Simulation summary

Hg$_2$Zn$_2$Se$_3$Te (C2)
functional: HSE06 hybrid DFT
mean distance from Hg to its 4 nearest neighbours: 2.713 Å

Mg$_2$Hg$_2$ZnS$_5$ (Cm)
functional: r2SCAN meta-GGA
mean distance from Hg to its 4 nearest neighbours: 2.560 Å

Hg3ZnS3Se (Pm)
functional: HSE06 hybrid DFT
mean distance from Hg to its 4 nearest neighbours: 2.582 Å

Zn$_3$HgSe$_2$STe (Pm)
functional: r2SCAN meta-GGA
mean distance from Hg to its 4 nearest neighbours: 2.651 Å
mean distance from Zn to its 4 nearest neighbours: 2.497 Å

Hg3MgSSe3 (Pm)
functional: r2SCAN meta-GGA
mean distance from Hg to its 4 nearest neighbours: 2.651 Å